- Al4Ni2LuCa in Amm2: r²SCAN Lu quadrupolar coupling constant CQ (absolute value) 1660 MHz, highest ν_NQR(Lu) 326 MHz
- Sr2CaMoO6 in C2/m: r²SCAN Ca quadrupolar coupling constant CQ (absolute value) 1.39 MHz, highest ν_NQR(Ca) 0.298 MHz, zz component of the Mo electric-field-gradient tensor in its principal axis system 1.34 ×10²¹ V/m², quadrupole asymmetry parameter for molybdenum 0.75, Mo quadrupolar coupling constant CQ (absolute value) 0.713 MHz, highest ν_NQR(Mo) 0.197 MHz
- InPd2Ce in P63/mmc: r²SCAN In quadrupolar coupling constant CQ (absolute value) 340 MHz, highest ν_NQR(In) 56.6 MHz
- Sr2Ag3InGe4 in P-4m2: r²SCAN In quadrupolar coupling constant CQ (absolute value) 94.7 MHz, highest ν_NQR(In) 15.8 MHz
- Rh5Ge2As in Pbam: r²SCAN As quadrupolar coupling constant CQ (absolute value) 85.5 MHz, highest ν_NQR(As) 42.7 MHz
- GaMoTaC in P-6m2: r²SCAN Mo quadrupolar coupling constant CQ (absolute value) 0.186 MHz, highest ν_NQR(Mo) 0.056 MHz, zz component of the C electric-field-gradient tensor in its principal axis system 0.06 ×10²¹ V/m², quadrupole asymmetry parameter for carbon 0.00
- BiBaF7 in P21/c: r²SCAN Bi quadrupolar coupling constant CQ (absolute value) 81.6 MHz, highest ν_NQR(Bi) 13.0 MHz
- Zn2CaSr2Ge2 in R-3m: r2SCAN+rVV10 Ca quadrupolar coupling constant CQ (absolute value) 0.066 MHz, highest ν_NQR(Ca) 0.014 MHz, zz component of the Zn electric-field-gradient tensor in its principal axis system 9.02 ×10²¹ V/m², quadrupole asymmetry parameter for zinc 0.00, Zn quadrupolar coupling constant CQ (absolute value) 26.6 MHz, highest ν_NQR(Zn) 7.98 MHz